{"compound": "Si-terminated NbSi2(10-12) with one Nb atom 4.1 Å below the surface replaced by Ti", "method": "BEEF-vdW on rescaled rev-vdW-DF2 geometries", "remark": "the same calculation in rev-vdW-DF2 missed its lab check on pure metals", "substitution energy (Ti taken from solid Ti, Nb returned to solid Nb) [eV]": 0.10}
{"compound": "HCOOH* → HCOO* + H* on Rh(111) precovered with 9.9 CO/nm²", "system": "in-plane cell area 1.01 nm²", "method": "rev-vdW-DF2", "remark": "this method missed its lab check on clean surfaces' barriers; the barrier may be too high, as the path starts above the reactants' lowest state; the clean surface's value is doubtful", "energy of the transition state less that on the clean surface, both relative to the gas [eV]": 0.43}
{"compound": "wurtzite-type ZnO containing La at 8.33% of cation sites and charge-balancing cation vacancies at 4.17% of cation sites", "system": "cell and ions relaxed to zero stress, single Zn42La4O48 SQS cell", "method": "r²SCAN+rVV10", "remark": "this method missed its lab check", "optical permittivity perpendicular to c": 4.26, "optical permittivity along c": 4.37}
{"compound": "CO adsorbed on Co/Si-terminated CoSi(100) precovered with 3.8 CO per nm²", "system": "in-plane cell area 1.56 nm²", "method": "rev-vdW-DF2", "remark": "this method missed its lab check on clean surfaces", "adsorption energy (negative if bound) [eV]": -2.08}
{"compound": "amorphous InGaZnO4", "system": "O atom (bonded to 2 Ga and 3 Zn; to 2 Ga and 2 Zn without the defect; 3.16 Å from the defect) at an O vacancy holding one H (charge -1; as H on metal; the missing O was bonded to 1 In and 3 Zn; nearest metals In at 1.4 Å, Zn at 2.2 Å, Zn at 2.4 Å, Zn at 3.0 Å and In at 3.2 Å)", "method": "r2SCAN", "remark": "such values missed their lab check; a learned potential made the glass; metals trap two of the electrons, and in HSE06 such forms are almost never as stable as charge +1; includes a lasting rearrangement of the glass", "quadrupole coupling C_Q of ¹⁷O [MHz]": -2.09, "field-gradient asymmetry η": 0.47}
{"compound": "the reaction CH3C(CH2)(CH3)N* → CH3C(CH3)N* + CH2* on Mo(321)", "method": "RPBE//rev-vdW-DF2", "activation barrier from the adsorbed reactant [eV]": 0.67}
{"compound": "Ga-Zn-O in the amorphous phase (Ga:Zn at. ratio 2:1)", "system": "O atom (bonded to 2 Ga and 1 Zn; 2.74 Å from the defect) at interstitial H (charge -1; as H on metal; nearest metals Ga at 1.6 Å, Ga at 2.1 Å, Ga at 2.9 Å, Zn at 3.1 Å and Zn at 3.2 Å)", "method": "LAK on r²SCAN geometries", "remark": "such values missed their lab check; a learned potential made the glass; usually not the lowest form at this charge; includes a lasting rearrangement of the glass; the sign means little, as η is near 1", "quadrupole coupling C_Q of ¹⁷O [MHz]": -4.89}
{"compound": "an isolated pair of neutral Ag and Hf atoms", "system": "lowest electronic state found, relative to the separate atoms", "method": "scalar-relativistic CCSD(T)", "remark": "not checked against measurements", "interaction energy (0.45 Å apart) [eV]": 5274.1, "interaction energy (0.9 Å apart) [eV]": 390.4, "interaction energy (1 Å apart) [eV]": 237.8}
{"compound": "beta-Si3N4", "space_group": "P63/m", "system": "Si on N's site next to a vacancy of N, on the N site with 3 Si neighbours at a mean 1.73 Å and the N site with 3 Si neighbours at a mean 1.74 Å, net spin 1 μB at charge +3 and 0 μB at charge +2", "method": "DD-r²SCAN", "remark": "the pair isn't bound at some charges; such values missed their lab check", "emission width at 0 K (electron capture at charge +3) [eV]": 0.55}
{"compound": "second transition state in the aqueous cleavage of the Ge-N bond of Ge(OH)3-NHGe(OH)3 (a cluster model of the oxidised surface of a nitride of Ge) by HF with H3O⁺", "system": "3 further explicit waters, etchant at 1 mol/L, its parts already together, associative path; at this point: Ge-N breaks", "method": "B3LYP-D4/C-PCM", "Ge-N distance (bond to the leaving group) [Å]": 3.037, "magnitude of the imaginary frequency [cm-1]": 82}
{"compound": "gas-phase dissociative ionization e⁻ + HfF4(NHMe2) → HfF3(NHMe2) + F⁺ + 2 e⁻", "method": "PBE0-D3(BJ)//ωB97X-D3(BJ)", "remark": "not checked against measurements", "thermochemical threshold energy at 0 K [eV]": 24.28}
{"compound": "4H-SiC", "space_group": "P6_3mc", "system": "Pd_Si center, at the h site of Si, total magnetic moment 3 μ_B for q = -1 and 2 μ_B for q = -2", "method": "HISS", "remark": "from an extrapolated curve; such barriers missed their lab check, and real ones can be far lower", "classical capture barrier from the configuration-coordinate curves (electron capture at charge -1) [eV]": 0.25}
{"compound": "GaN(0001), with H on three in four of the top Ga atoms", "system": "surface N atom (bonded to 4 Ga; 0.8 Å below the surface's top heavy atom; N-Ga 1.88 to 1.99 Å; one of 9 alike)", "method": "HSE06 ΔSCF on r²SCAN+rVV10 geometries", "remark": "its lab check passed, but had no case like this; the slab has an unscreened polarization field; the slab's own field lowers the top's lines by roughly 0.2 eV against the substrate's", "core-level N 1s binding-energy shift (relative to the substrate's own line) [eV]": -0.02}
{"compound": "ZnO(0001) (wurtzite, hydroxylated, 5.6 bridging OH/nm²)", "system": "surface Zn atom (bonded to 3 O, and to O of the adsorbate; 1.4 Å below the adsorbate-free surface's top heavy atom) beside the adsorbed product of the step O-H* + MoO2Cl2 → O-MoO2Cl* + HCl, coverage 0.92 × 10¹⁴ cm⁻²", "method": "r²SCAN on r²SCAN+rVV10 geometries", "remark": "the slab has an unscreened polarization field; the product may have lower forms", "Bader charge of Zn (ground state) [e]": 1.29, "Bader charge of Zn (with the core hole, counting its charge) [e]": 1.87}
{"compound": "Si–Ge bond cleavage by aqueous OH⁻ in Si(OSiH3)2(GeH3)-GeH3 (a cluster model of SiGe beneath its native oxide)", "system": "3 added explicit waters, c(etchant) = 1 mol/L, along the associative path", "method": "LC-ωPBE-D3(BJ)/SMD//B3LYP-D4", "remark": "this method missed its lab check; in ωB97M-V/SMD it lies below a neighboring minimum, so is no barrier from that side", "Gibbs energy of the second transition state relative to the separated reactants (Si-Ge breaks, 25 °C) [kJ/mol]": 13.5}
{"compound": "CH4* dissociation into CH3* and H* on the Si-terminated C49-TiSi2(021) surface (a < c < b)", "method": "rev-vdW-DF2", "remark": "this method missed its lab check; the barrier may be too low, as DFT didn't follow the whole path", "activation barrier from the adsorbed reactant [eV]": 1.43, "energy of the transition state relative to the gas-phase reactant [eV]": 1.31}
{"compound": "O_i point defect near the interface of a-HfO2 on a-InGaZn4O7", "system": "charge-dependent bonding (+2: 2 Hf + 1 O, -2: 4 Hf), 1.9 Å within a-HfO2 from interface 1", "method": "HSE06", "remark": "one site in one model; a metastable level; the glass itself may hold the carrier; this method missed its lab check", "transition level above valence band of amorphous InGaZn4O7 (0/-1) [eV]": 2.12, "transition level below conduction band of amorphous InGaZn4O7 (0/-1) [eV]": 0.35, "transition level above valence band of amorphous HfO2 (0/-1) [eV]": 1.88, "transition level below conduction band of amorphous HfO2 (0/-1) [eV]": 3.67}
{"compound": "wurtzite AlN", "system": "Sn_Al center, charge -1, atom: Al with 5 N at 1.95 to 2.04 Å, 4.7 Å from the defect", "method": "HSE06 ΔSCF on r²SCAN geometries", "remark": "such values missed their lab check, which had only other elements", "core-level Al 2p binding-energy shift (relative to the perfect crystal) [eV]": -0.73}
{"compound": "sinoite (Si2N2O)", "system": "F_O-V_N complex, charge -1, spin 1/2, about C1 symmetry, nucleus: Si with 1 O at 1.64 Å, 2 N at 1.74 to 1.76 Å and 1 Si at 2.52 Å, 3.6 Å from the atom with the most spin", "method": "PBEsol on HSE06 geometries", "net spin on the atom (in its Voronoi cell) [electrons]": 0.091}
{"compound": "TiB2", "space_group": "P6/mmm", "system": "vacancy-mediated aluminum diffusion, replacing titanium, paired with a vacancy on the Ti sublattice, rich limits from elemental solids or vacancy formation energy falling to zero, secondary compounds ignored", "method": "r2SCAN", "remark": "this method missed its lab check; may not be converged with the cell's size; diffusion in real samples may be far faster", "activation energy of diffusion with equilibrium vacancies (Ti-rich) [eV]": 10.76, "activation energy of diffusion with equilibrium vacancies (B-rich) [eV]": 7.39}
{"compound": "solid Zn(bipy)(acac)2", "system": "crystalline molecular solid of P212121 symmetry, 4 formula units per primitive unit cell", "method": "r²SCAN+rVV10//rev-vdW-DF2", "remark": "the same calculation in rev-vdW-DF2 missed its lab check on differences between like compounds", "static sublimation energy (no vibrations) [kJ/mol]": 192.5, "sublimation enthalpy at 298 K (estimated as the static energy minus 2RT) [kJ/mol]": 187.6}
{"compound": "Y-substituted SrHfO3 perovskite (2 Y replacing Hf, 1 O vacancy, 8-f.u. cell)", "system": "lowest in energy of the configurations tested, no applied stress, space group Pm, referred to pseudocubic axes a ≤ b ≤ c", "method": "PBEsol", "remark": "the same calculation in PBEsol on the r2SCAN+rVV10 structure missed its lab check", "optical permittivity along a": 4.36, "optical permittivity along b": 4.32, "optical permittivity along c": 4.32}
{"compound": "amorphous Ga2O3", "system": "Ga atom (with a share of the trapped electrons; neighbours O at 1.86, 1.87 and 1.93 Å; nearest metal Ga at 2.39 Å; 2.81 Å from the defect) at interstitial H (charge -1; as a hydroxyl; nearest metals Ga at 2.5 Å, Ga at 2.5 Å, Ga at 2.8 Å, Ga at 3.0 Å and Ga at 3.0 Å)", "method": "r²SCAN ΔSCF", "remark": "not checked against measurements; a learned potential made the glass; metals trap two of the electrons, and in HSE06 such forms are almost never as stable as charge +1; includes a lasting rearrangement of the glass; without the cell's charged background, about 0.2 eV higher per unit of positive charge", "core-level Ga 2p binding-energy shift (relative to its element's mean in the defect-free film) [eV]": -0.66}
{"compound": "antipolar orthorhombic (Pbca) Hf0.5Zr0.5O2 with Mg on 3.12% of the cation sites and compensating vacancies on 1.56% of the O sites", "system": "clamped to the polar phase's (111) plane at +2% biaxial strain, in its own lowest orientation, one quasi-random Zr16Hf15MgO63 cell", "method": "r2SCAN", "remark": "not checked against measurements", "shortest edge of the pseudocubic cell [Å]": 5.082, "middle edge of the pseudocubic cell [Å]": 5.124, "longest edge of the pseudocubic cell [Å]": 5.300}
{"compound": "Ru(0001), with a quarter layer of O in hcp hollows (2×2)", "system": "C atom (in CH3O3S; bonded to 3 H and S) of reacted MeSO3H (split into CH3O3S (on Ru) and H (on O)), coverage 0.99 per nm²", "method": "r²SCAN+rVV10", "remark": "other products may be lower", "bond length C-H [Å]": 1.09, "bond length C-S [Å]": 1.76, "height above the adsorbate-free surface's top heavy atom [Å]": 3.2}
{"compound": "excess Al atom in non-crystalline TaC", "system": "relaxed from the largest voids, site-averaged", "method": "r2SCAN", "remark": "a learned potential made the glass", "Bader charge of Al (at rest) [e]": 1.87, "Bader volume of Al (at rest) [Å³]": 6.7, "magnetic moment of Al (at rest) [μB]": 0.0, "distance from Al to its nearest atom (at rest) [Å]": 2.02}
{"compound": "MgNiGe", "space_group": "Pnma", "system": "crystal structure from r2SCAN, cell edges b, a, c in order of increasing length", "method": "LAK + Boltzmann transport with a constant relaxation time", "remark": "the same calculation in r2SCAN missed its lab check on Hall coefficients for a constant mean free path; the mean Hall coefficient's sign depends on the scattering that is assumed; so anisotropic that a polycrystal's value can lie far from the mean", "ordinary weak-field Hall coefficient at 295 K (negative if electron-like) (field along a) [×10⁻¹⁰ m³/C]": 2.53, "ordinary weak-field Hall coefficient at 295 K (negative if electron-like) (field along b) [×10⁻¹⁰ m³/C]": 1.02, "ordinary weak-field Hall coefficient at 295 K (negative if electron-like) (field along c) [×10⁻¹⁰ m³/C]": 1.83, "ordinary weak-field Hall coefficient at 295 K (negative if electron-like) (averaged over directions) [×10⁻¹⁰ m³/C]": 1.79}
{"compound": "bare NiSi(010), in the setting Pnma, whose b is the shortest axis", "system": "Cl atom (bonded to Si of the surface; Cl-surface Si 2.18 Å) of reacted GeCl4 (split into Cl3Ge (on Ni and Si) and Cl (on Si)), coverage 0.89 per nm²", "method": "r²SCAN on r²SCAN+rVV10 geometries", "remark": "the thin slab distorts; the surface is metastable, as it has a lower form; other products may be lower", "Bader charge of Cl (ground state) [e]": -0.69, "Bader charge of Cl (with the core hole, counting its charge) [e]": -0.09, "adsorbate's gain of Bader electrons with the core hole (which overstates the charge transfer)": 0.55}
{"compound": "GaAs", "space_group": "F-43m", "system": "Sb on Ga's site at the extrinsic stacking fault on (111), charge 0", "method": "r²SCAN (VASP)", "Bader charge of Sb (on the site nearest the fault plane) [e]": 0.6, "shortest Sb-As distance (on the site nearest the fault plane) [Å]": 2.722, "displacement of Sb off its site (on the site nearest the fault plane) [Å]": 0.09, "Bader charge of Sb (far from the fault) [e]": 0.6, "shortest Sb-As distance (far from the fault) [Å]": 2.737, "displacement of Sb off its site (far from the fault) [Å]": 0.04}
{"compound": "gaseous BMe2(O2CH)", "system": "name: (formato)dimethylborane", "method": "ωB97X-D3(BJ)", "Hirshfeld charge on the B atom [e]": 0.18, "Hirshfeld charge on each methyl ligand [e]": -0.08, "Hirshfeld charge on the formato ligand [e]": -0.01}
{"compound": "Si(OSiH3)3–NHSiH3 in aqueous solution", "system": "initial state, bond at the dash not yet attacked", "method": "B3LYP-D4/C-PCM", "Si-N distance (bond to the leaving group) [Å]": 1.697}
{"compound": "B + Na system (two neutral atoms in free space)", "system": "lowest-energy state found, zero impact parameter, as a function of c.m. collision energy", "method": "scalar-relativistic CCSD(T)", "remark": "not checked against measurements", "distance of closest approach (at 1 eV) [Å]": 1.754, "distance of closest approach (at 3 eV) [Å]": 1.524, "distance of closest approach (at 10 eV) [Å]": 1.167, "distance of closest approach (at 30 eV) [Å]": 0.853, "distance of closest approach (at 100 eV) [Å]": 0.603, "distance of closest approach (at 300 eV) [Å]": 0.4166}